Computed values

- AuHg2 (P63/mmc): r2SCAN+rVV10 theoretical bandgap energy 0.0 eV